Calculated properties

Q: What does PBEsol ΔSCF on r2SCAN+rVV10 geometries give for a C atom (in C8H13Pt; bonded to H, 2 C and Pt; one of 4 alike) of the adsorbed product of the step Pt(MeCp)Me3 → Pt(MeCp)Me2* + Me* on adsorbate-free Cu (111) facet (at a coverage of 1.14/nm²) (remark: its lab check passed, but had no case like this; the product may have lower forms; the hole is probably overscreened in this small cell; a charge-transfer final state, so the main line may lie higher)?
A: The core-level C 1s binding energy (from the Fermi level, calibrated to one measured line) is 284.57 eV.

Q: What does PBEsol ΔSCF on r2SCAN+rVV10 geometries give for a C atom (in CHO2; bonded to H and 2 O) of reacted HCOOH (split into CHO2 (on Hf) and H (on O)) on bare monoclinic HfO2(001) (coverage 0.95 per nm²) (remark: its lab check passed, but had no case like this; the surface is metastable, as it has a lower form; other products may be lower; less sure, as electrons probably drifted into a level that the hole pulls down)?
A: The core-level C 1s binding energy (from the vacuum level of the adsorbate-free surface, calibrated to one measured line) is 294.58 eV.

Task: estimate the r2SCAN ΔSCF on r2SCAN+rVV10 geometries result for a C atom (bonded to 3 H and N; one of 8 alike) of intact adsorbed Ta(NMe2)5 on clean C54 TiSi2(001) surface (at a coverage of 0.64/nm²) (remark: its lab check passed, but had no case like this; the thin slab distorts; the surface is metastable, as it has a lower form; at best metastable, as a reacted form is lower; the hole is probably overscreened in this small cell).
Answer: core-level C 1s binding energy (from the Fermi level, calibrated to one measured line) 285.84 eV

Q: What does PBEsol ΔSCF on r2SCAN+rVV10 geometries give for a C atom (bonded to 3 H and C) of intact adsorbed EtCOOH on bare anatase-phase TiO2 (101) substrate (at a coverage of 0.86/nm²)?
A: The core-level C 1s binding energy (from the vacuum level of the adsorbate-free surface, calibrated to one measured line) is 290.45 eV.

Task: estimate the PBEsol ΔSCF on r2SCAN+rVV10 geometries result for a C atom (in a molecule with no bond to the surface; bonded to H, 2 C and Ru; one of 5 alike) of intact adsorbed RuCpEt(CO)2 on α-cristobalite SiO2(101) with 4.9 Q³ silanols/nm² (at a coverage of 0.61/nm²) (remark: its lab check passed, but had no case like this).
Answer: core-level C 1s binding energy (from the vacuum level of the adsorbate-free surface, calibrated to one measured line) 290.83 eV

Task: estimate the RPBE ΔSCF on r2SCAN+rVV10 geometries result for a C atom (bonded to 2 H, O and C) of intact adsorbed EtOH on adsorbate-free Ta (110) facet (at a coverage of 0.81/nm²) (remark: at best metastable, as a reacted form is lower).
Answer: core-level C 1s binding energy (from the Fermi level, calibrated to one measured line) 286.50 eV

Task: estimate the r2SCAN ΔSCF on r2SCAN+rVV10 geometries result for a C atom (bonded to 3 H and N; one of 3 alike) of intact adsorbed NMe3 on bare, unpassivated (-111) surface of the monoclinic polymorph of ZrO2 (at a coverage of 0.75/nm²) (remark: its lab check passed, but had no case like this).
Answer: core-level C 1s binding energy (from the vacuum level of the adsorbate-free surface, calibrated to one measured line) 291.13 eV

Q: What does PBEsol ΔSCF on r2SCAN+rVV10 geometries give for a C atom (in a molecule with no bond to the surface; bonded to 3 H and N; one of 3 alike) of intact adsorbed NMe3 on OH/H-terminated Si(100)-(2×1) (one of each per dimer, all OH on the same side of the dimer row) (at a coverage of 0.85/nm²) (remark: the surface is metastable, as it has a lower form)?
A: The core-level C 1s binding energy (from the vacuum level of the adsorbate-free surface, calibrated to one measured line) is 290.64 eV.

Task: estimate the r2SCAN ΔSCF on r2SCAN+rVV10 geometries result for a C atom (bonded to O and Cr, and to 3 Ru of the surface; one of 3 alike) of intact adsorbed Cr(CO)6 on bare Ru(0001) (coverage 0.99 per nm²) (remark: its lab check passed, but had no case like this; at best metastable, as a reacted form is lower).
Answer: core-level C 1s binding energy (from the Fermi level, calibrated to one measured line) 285.22 eV

Task: estimate the RPBE ΔSCF on r2SCAN+rVV10 geometries result for a C atom (bonded to H and 2 C, and to Ni of the surface) of intact adsorbed CpH on pristine NiSi(010) in the Pnma setting with b as the smallest lattice parameter (at a coverage of 0.89/nm²) (remark: its lab check passed, but had no case like this; the thin slab distorts; the surface is metastable, as it has a lower form).
Answer: core-level C 1s binding energy (from the Fermi level, calibrated to one measured line) 284.27 eV

Q: What does RPBE ΔSCF on r2SCAN+rVV10 geometries give for a C atom (in C11H24HfN3, which has no bond to the surface; bonded to H, 2 C and Hf; one of 5 alike) of reacted HfCp(NMe2)3 (turned into C11H24HfN3 (with H from the slab, with no bond to the surface)) on (111) surface of TiN with a full oxygen overlayer where the next nitrogen layer would lie and hydrogen on every third oxygen atom (at a coverage of 0.62/nm²) (remark: its lab check passed, but had no case like this; an idealized termination; other products may be lower; the hole is probably overscreened in this small cell; a charge-transfer final state, so the main line may lie higher)?
A: The core-level C 1s binding energy (from the Fermi level, calibrated to one measured line) is 285.78 eV.

Task: estimate the PBEsol ΔSCF on r2SCAN+rVV10 geometries result for a C atom (bonded to 3 H and C) of intact adsorbed BuSH on bare W(110) (coverage 0.88 per nm²) (remark: its lab check passed, but had no case like this; at best metastable, as a reacted form is lower; the hole is probably overscreened in this small cell).
Answer: core-level C 1s binding energy (from the Fermi level, calibrated to one measured line) 284.89 eV

Q: What does r2SCAN ΔSCF on r2SCAN+rVV10 geometries give for a C atom (bonded to 3 H and C) of intact adsorbed EtSH on (0001) surface of AlN with three fluorine atoms for every four outermost aluminum atoms (at a coverage of 1.00/nm²) (remark: its lab check passed, but had no case like this; the slab has an unscreened polarization field; the slab's own field lowers the top's lines by roughly 0.55 eV against the substrate's; a bond of the surface opens)?
A: The core-level C 1s binding energy (from the vacuum level of the adsorbate-free surface, calibrated to one measured line) is 291.43 eV.

Q: What does PBEsol ΔSCF on r2SCAN+rVV10 geometries give for a C atom (bonded to 2 H and 2 C; C-C 1.52 to 1.53 Å) of intact adsorbed BuPO3H2 on bare Mo(110) (coverage 0.65 per nm²) (remark: its lab check passed, but had no case like this)?
A: The core-level C 1s binding energy (from the Fermi level, calibrated to one measured line) is 284.88 eV.

Q: What does RPBE ΔSCF on r2SCAN+rVV10 geometries give for a C atom (bonded to 2 H, C and S) of intact adsorbed EtSH on adsorbate-free Pd (111) facet (at a coverage of 0.95/nm²) (remark: its lab check passed, but had no case like this)?
A: The core-level C 1s binding energy (from the Fermi level, calibrated to one measured line) is 284.93 eV.

Q: What does HSE06 ΔSCF on r2SCAN+rVV10 geometries give for a C atom (in C2H5; bonded to 2 H and C, and to Al of the surface) of reacted ZnEt2 (split into C2H5Zn (on O) and C2H5 (on Al)) on pristine surface of amorphous Al2O3 (at a coverage of 0.90/nm²) (remark: its lab check passed, but had no case like this; one small patch, and a learned potential made the glass; other products may be lower)?
A: The core-level C 1s binding energy (from the vacuum level of the adsorbate-free surface, calibrated to one measured line) is 289.03 eV.

Q: What does HSE06 ΔSCF on r2SCAN+rVV10 geometries give for a C atom (in a molecule with no bond to the surface; bonded to H, 2 C and Zr; one of 5 alike) of intact adsorbed ZrCp(NMe2)3 on NH2/NH-terminated β-Si3N4(0001) with 6.0 NH2 nm⁻² and 6.0 NH nm⁻² (at a coverage of 0.67/nm²) (remark: its lab check passed, but had no case like this)?
A: The core-level C 1s binding energy (from the vacuum level of the adsorbate-free surface, calibrated to one measured line) is 289.40 eV.

Q: What does r2SCAN ΔSCF on r2SCAN+rVV10 geometries give for a C atom (bonded to H and 2 C; C-C 1.38 to 1.41 Å) of intact adsorbed Pt(MeCp)Me3 on bare GaAs(110) (coverage 0.74 per nm²) (remark: its lab check passed, but had no case like this; partly dissociated, with a bond stretched by over 18%)?
A: The core-level C 1s binding energy (from the vacuum level of the adsorbate-free surface, calibrated to one measured line) is 288.83 eV.

Task: estimate the PBEsol ΔSCF on r2SCAN+rVV10 geometries result for a C atom (in C9H21O3Ti; bonded to H, O and 2 C; one of 3 alike) of the adsorbed product of the step O-H* + Ti(OiPr)4 → O-Ti(OiPr)3* + iPrOH on amorphous Ta2O5 surface with OH at an areal density of 4.7 nm⁻² (at a coverage of 0.79/nm²) (remark: its lab check passed, but had no case like this; one small patch, and a learned potential made the glass; the surface is metastable, as it has a lower form; the product may have lower forms).
Answer: core-level C 1s binding energy (from the vacuum level of the adsorbate-free surface, calibrated to one measured line) 291.02 eV

Q: What does PBEsol ΔSCF on r2SCAN+rVV10 geometries give for a surface C atom (bonded to 3 Si, and to C of the adsorbate; level with the adsorbate-free surface's top heavy atom) beside reacted acetylacetone (enol) (split into C5H7O2 (on C and Si) and H (on C)) on clean 4H-SiC(11-20) surface (at a coverage of 0.93/nm²) (remark: other products may be lower)?
A: The core-level C 1s binding energy (from the vacuum level of the adsorbate-free surface, calibrated to one measured line) is 288.70 eV and the core-level C 1s binding-energy shift (relative to the substrate's own line) is 0.60 eV.

Task: estimate the r2SCAN ΔSCF on r2SCAN+rVV10 geometries result for a C atom (bonded to 3 H and C; one of 4 alike) of intact adsorbed SiH3(NiPr2) on Ge(100)-p(2×2) (clean, buckled dimers) (at a coverage of 0.78/nm²) (remark: its lab check passed, but had no case like this).
Answer: core-level C 1s binding energy (from the vacuum level of the adsorbate-free surface, calibrated to one measured line) 290.10 eV

Task: estimate the HSE06 ΔSCF on r2SCAN+rVV10 geometries result for a C atom (bonded to 2 C and N) of intact adsorbed aniline on Si0.5Ge0.5(100)-2×1 with 1 ML of Cl (one on every dimer atom) (at a coverage of 0.82/nm²) (remark: one random arrangement of the alloy).
Answer: core-level C 1s binding energy (from the vacuum level of the adsorbate-free surface, calibrated to one measured line) 291.54 eV

Q: What does r2SCAN ΔSCF on r2SCAN+rVV10 geometries give for a C atom (bonded to H, C and N, and to Ta of the surface; one of 2 alike) of intact adsorbed pyrrole on bare cubic TaN(100), distorted (coverage 0.65 per nm²) (remark: its lab check passed, but had no case like this; the thin slab distorts; the surface is metastable, as it has a lower form; the slab is probably too thin, so it may be 0.4 eV off)?
A: The core-level C 1s binding energy (from the Fermi level, calibrated to one measured line) is 284.99 eV.

Task: estimate the r2SCAN ΔSCF on r2SCAN+rVV10 geometries result for a C atom (in C9H24N3Zr; bonded to 3 H and C; one of 3 alike) of the adsorbed product of the step O-H* + Zr(NEtMe)4 → O-Zr(NEtMe)3* + HNEtMe on (0001) face of hexagonal-phase La2O3 after hydroxylation, with OH at an areal density of 10.0 nm⁻² (at a coverage of 0.83/nm²) (remark: its lab check passed, but had no case like this; one of several forms of this termination; the surface is metastable, as it has a lower form; the product may have lower forms; a little less sure, as it converged slowly).
Answer: core-level C 1s binding energy (from the vacuum level of the adsorbate-free surface, calibrated to one measured line) 288.84 eV

Task: estimate the r2SCAN ΔSCF on HSE06 geometries result for an added C atom (bonded to 3 H at 1.08 to 1.09 Å and 1 Si at 1.86 Å; 0.7 Å into the amorphous SiO2 from the interface) at a Si dangling bond (backed by three Si, a model of the Pb1 centre) with added CH3 (charge 0; 0.5 Å into the amorphous SiO2 from the interface) in a stack of Si(001) with an overlayer of SiO2 (remark: atoms' shifts narrowly missed their lab check; one small model of the interface).
Answer: core-level C 1s binding energy (from the valence band maximum of Si, calibrated to one measured line) 283.31 eV

Task: estimate the RPBE ΔSCF on r2SCAN+rVV10 geometries result for a C atom (bonded to H and 2 C; one of 3 alike) of intact adsorbed NiCp2 on bare CoSi2(111), ending in a Si-Co-Si trilayer (coverage 0.91 per nm²) (remark: its lab check passed, but had no case like this; partly dissociated, with a bond stretched by over 18%).
Answer: core-level C 1s binding energy (from the Fermi level, calibrated to one measured line) 283.72 eV

Task: estimate the r2SCAN ΔSCF on r2SCAN+rVV10 geometries result for a C atom (in C2H5Al; bonded to 3 H and C) of the adsorbed product of the step O-H* + O-AlEt2* → (O)2AlEt* + C2H6 (earlier: AlEt3 monomer binds at O-H and loses Et as C2H6) on amorphous InGaZnO4 surface with OH at an areal density of 6.9 nm⁻² (at a coverage of 0.86/nm²) (remark: its lab check passed, but had no case like this; one small patch, and a learned potential made the glass; the surface is metastable, as it has a lower form; the product may have lower forms).
Answer: core-level C 1s binding energy (from the vacuum level of the adsorbate-free surface, calibrated to one measured line) 288.97 eV

Q: What does HSE06 ΔSCF on r2SCAN+rVV10 geometries give for a C atom (bonded to 3 H and Si; one of 3 alike) of intact adsorbed SiMe3Cl on bare Cu2O(111) surface (at a coverage of 0.81/nm²) (remark: its lab check passed, but had no case like this; another termination may be more stable; the surface is metastable, as it has a lower form; includes a rearrangement of the slab; at best metastable, as a reacted form is lower)?
A: The core-level C 1s binding energy (from the vacuum level of the adsorbate-free surface, calibrated to one measured line) is 289.88 eV.

Q: What does PBEsol ΔSCF on r2SCAN+rVV10 geometries give for a C atom (bonded to 3 H and C) of intact adsorbed acetic acid on clean diamond(100)-(2×1) surface with symmetric dimers (at a coverage of 0.99/nm²) (remark: a lower magnetic state wasn't used; at best metastable, as a reacted form is lower)?
A: The core-level C 1s binding energy (from the vacuum level of the adsorbate-free surface, calibrated to one measured line) is 289.75 eV and the core-level C 1s binding-energy shift (relative to the substrate's own line) is -1.31 eV.

Task: estimate the r2SCAN ΔSCF on r2SCAN+rVV10 geometries result for a C atom (bonded to H, 2 C and Mo; C-C 1.40 to 1.42 Å, C-Mo 2.35 Å; one of 6 alike) of intact adsorbed Mo(C6H6)2 on adsorbate-free Co (0001) facet (at a coverage of 1.19/nm²) (remark: its lab check passed, but had no case like this; partly dissociated, with a bond stretched by over 18%).
Answer: core-level C 1s binding energy (from the Fermi level, calibrated to one measured line) 284.71 eV